Simulation summary

Au2InGa2 (P63/mmc); r²SCAN; resistivity rise at 300 K 0.35 % per K; resistivity at 77 K 2.5 μΩ cm; resistivity of 8nm wire along best of three axes at 300 K 22 μΩ cm; current weighted mean free path at 300 K 11 nm; Drude lifetime at 300 K 9.4 fs; electronic thermal conductivity by Wiedemann Franz at 300 K 61 W/(m K)